PET-OMAD-S (machine-learned potential) gives Ta2Nb3C5 (space group Amm2) an E_f of -0.25 eV per atom. LDA gives Mo4S5Se3 (space group Pm) (-1.6% biaxial strain in the (001) plane) a calculated energy gap of 0.76 eV.